Tl2ZnF4 (I4/mmm)
functional: HSEsol
strong-absorption onset (α = 10 μm⁻¹): 5.003 eV
R at 589 nm: 8.996 %
refractive index at 589 nm: 1.857
589 nm extinction coefficient: 0.000
refractive index at 193 nm: 1.928
193 nm extinction coefficient: 1.129

CS₂ (Cmce, orthorhombic)
functional: r2SCAN+D3(BJ)
strong-absorption onset (α = 10 μm⁻¹): 3.387 eV
R at 589 nm: 16.90 %
refractive index at 589 nm: 2.396
589 nm extinction coefficient: 0.000
refractive index at 193 nm: 1.242
193 nm extinction coefficient: 0.048

YLuTa2N4O2 (Fmm2), on the lattice of LaLuTa2N4O2
functional: mBEEF
strong-absorption onset (α = 10 μm⁻¹): 2.009 eV
R at 589 nm: 32.48 %
refractive index at 589 nm: 3.538
589 nm extinction coefficient: 0.605
refractive index at 193 nm: 2.102
193 nm extinction coefficient: 1.467

InSO₃H (P-1, triclinic)
functional: HSE
strong-absorption onset (α = 10 μm⁻¹): 4.911 eV
R at 589 nm: 9.730 %
refractive index at 589 nm: 1.907
589 nm extinction coefficient: 0.000
refractive index at 193 nm: 2.271
193 nm extinction coefficient: 0.522

BaLi₂SiO₄ (I-42m, tetragonal), (100)-plane biaxial strain: +2%, cell clamped out of plane
functional: GGA-PBEsol
strong-absorption onset (α = 10 μm⁻¹): 5.798 eV
R at 589 nm: 8.939 %
refractive index at 589 nm: 1.853
589 nm extinction coefficient: 0.000
refractive index at 193 nm: 2.448
193 nm extinction coefficient: 0.328

Cs2TiF2I4 (C2/m), on the lattice of Cs2TiF2Br4
functional: HSE
strong-absorption onset (α = 10 μm⁻¹): 1.824 eV
R at 589 nm: 13.45 %
refractive index at 589 nm: 1.902
589 nm extinction coefficient: 0.607
refractive index at 193 nm: 2.014
193 nm extinction coefficient: 0.275

MgCdTe₂ (magnesium cadmium telluride) (Amm2, orthorhombic), +1% axial strain in the [010] direction
functional: HSE
strong-absorption onset (α = 10 μm⁻¹): 3.233 eV
R at 589 nm: 20.08 %
refractive index at 589 nm: 2.624
589 nm extinction coefficient: 0.003
refractive index at 193 nm: 2.333
193 nm extinction coefficient: 2.200

YScIn₂N₄ (yttrium scandium indium nitride) (I-4m2, tetragonal), constrained to the YScGa₂N₄ lattice
functional: r²SCAN
strong-absorption onset (α = 10 μm⁻¹): 3.412 eV
R at 589 nm: 23.77 %
refractive index at 589 nm: 2.903
589 nm extinction coefficient: 0.000
refractive index at 193 nm: 2.466
193 nm extinction coefficient: 1.929

Cd₄ZnS₅ (cadmium zinc sulfide) (I-4m2, tetragonal), (001) in-plane biaxial strain of -0.8%
functional: GGA-PBEsol
strong-absorption onset (α = 10 μm⁻¹): 2.737 eV
R at 589 nm: 21.55 %
refractive index at 589 nm: 2.704
refractive index at 193 nm: 2.090
193 nm extinction coefficient: 1.836

MgC₂ (magnesium carbide) (P4₂/mnm, tetragonal), (001)-plane biaxial strain: +1.6%, cell clamped out of plane
functional: HSE
strong-absorption onset (α = 10 μm⁻¹): 5.806 eV
R at 589 nm: 11.24 %
refractive index at 589 nm: 2.009
589 nm extinction coefficient: 0.000
refractive index at 193 nm: 2.829
193 nm extinction coefficient: 1.199

Sb₂O₃ (P6₃mc, hexagonal), pressure: 12 GPa
functional: r²SCAN
strong-absorption onset (α = 10 μm⁻¹): 2.589 eV
R at 589 nm: 27.62 %
refractive index at 589 nm: 3.180
589 nm extinction coefficient: 0.319
refractive index at 193 nm: 2.354
193 nm extinction coefficient: 1.910
experimental value: Sb2O3 (cubic, Fd-3m) at ambient pressure: refractive index = 2.087 (at 589 nm, 298 K)

In2GeF4 (I4/mmm)
functional: r2SCAN+rVV10
strong-absorption onset (α = 10 μm⁻¹): 1.962 eV
R at 589 nm: 44.25 %
refractive index at 589 nm: 4.529
589 nm extinction coefficient: 1.388
refractive index at 193 nm: 1.457
193 nm extinction coefficient: 0.961

TiZrO4 (C2/m)
functional: r²SCAN
strong-absorption onset (α = 10 μm⁻¹): 3.850 eV
R at 589 nm: 15.40 %
refractive index at 589 nm: 2.292
589 nm extinction coefficient: 0.000
refractive index at 193 nm: 2.301
193 nm extinction coefficient: 1.124
experimental value: TiZrO4 (Pbcn): refractive index = 2.2 (film, at 500 nm)

Li₄K₂SbAs (Pmm2, orthorhombic), (001) in-plane biaxial strain of +2.25%
functional: HSE
strong-absorption onset (α = 10 μm⁻¹): 2.682 eV
R at 589 nm: 22.70 %
refractive index at 589 nm: 2.814
589 nm extinction coefficient: 0.116
refractive index at 193 nm: 0.943
193 nm extinction coefficient: 1.606

Bi2GeN2O2 (P-3m1)
functional: SCAN
strong-absorption onset (α = 10 μm⁻¹): 2.232 eV
R at 589 nm: 31.14 %
refractive index at 589 nm: 3.491
589 nm extinction coefficient: 0.327
refractive index at 193 nm: 1.675
193 nm extinction coefficient: 1.694

Ag₆Si₂O₇ (P2/c, monoclinic), +3% [010] uniaxial strain, lateral dimensions fixed
functional: r²SCAN
strong-absorption onset (α = 10 μm⁻¹): 2.265 eV
R at 589 nm: 18.59 %
refractive index at 589 nm: 2.446
589 nm extinction coefficient: 0.378
refractive index at 193 nm: 1.866
193 nm extinction coefficient: 0.946

LaScAl2O6 (P-3m1)
functional: GW (G0W0@r2SCAN)
strong-absorption onset (α = 10 μm⁻¹): 6.200 eV
R at 589 nm: 10.32 %
refractive index at 589 nm: 1.946
589 nm extinction coefficient: 0.000
refractive index at 193 nm: 2.477
193 nm extinction coefficient: 0.247

BaGeAs2O8 (C2/m), -1.6% biaxial strain in the (001) plane
functional: GGA-PBEsol
strong-absorption onset (α = 10 μm⁻¹): 4.574 eV
R at 589 nm: 10.80 %
refractive index at 589 nm: 1.979
589 nm extinction coefficient: 0.000
refractive index at 193 nm: 2.093
193 nm extinction coefficient: 0.634

NaCs₂SbF₆ (Fm-3m, cubic)
functional: r²SCAN
strong-absorption onset (α = 10 μm⁻¹): 4.810 eV
R at 589 nm: 6.428 %
refractive index at 589 nm: 1.679
589 nm extinction coefficient: 0.000
refractive index at 193 nm: 1.472
193 nm extinction coefficient: 0.000

Ga₂ZnS₂TeSe (P1, triclinic), +0.8% axial strain in the [001] direction
functional: GGA-PBEsol
strong-absorption onset (α = 10 μm⁻¹): 2.308 eV
R at 589 nm: 30.99 %
refractive index at 589 nm: 3.496
589 nm extinction coefficient: 0.225
refractive index at 193 nm: 1.819
193 nm extinction coefficient: 2.250

skippenite (Bi₂Se₂Te) (R-3m, rhombohedral), +2.4% axial strain in the [0001] direction
functional: rev-vdW-DF2
strong-absorption onset (α = 10 μm⁻¹): 1.173 eV
R at 589 nm: 65.72 %
refractive index at 589 nm: 5.410
589 nm extinction coefficient: 4.695
refractive index at 193 nm: 1.104
193 nm extinction coefficient: 1.117

Pb₃MgSe₃Te (Pmm2, orthorhombic)
functional: B1WC
strong-absorption onset (α = 10 μm⁻¹): 1.891 eV
R at 589 nm: 44.81 %
refractive index at 589 nm: 4.880
589 nm extinction coefficient: 0.892
refractive index at 193 nm: 1.196
193 nm extinction coefficient: 1.635

BaSrZn₂Cl₈ (barium strontium zinc chloride) (I-4, tetragonal)
functional: GGA-PBEsol
strong-absorption onset (α = 10 μm⁻¹): 5.040 eV
R at 589 nm: 10.10 %
refractive index at 589 nm: 1.932
589 nm extinction coefficient: 0.000
refractive index at 193 nm: 2.377
193 nm extinction coefficient: 0.426

AlGa₃N₂P₂ (Pm, monoclinic)
functional: r²SCAN
strong-absorption onset (α = 10 μm⁻¹): 2.835 eV
R at 589 nm: 26.43 %
refractive index at 589 nm: 3.110
refractive index at 193 nm: 2.272
193 nm extinction coefficient: 2.522